[MACE-MPA-0 (machine-learned potential)] AgIn [No. 187], (11-20) biaxial strain, ε = +2%: ΔE vs. the undeformed cell = 3.034 meV/atom, average in-plane stress (tensile positive) = 1.103 GPa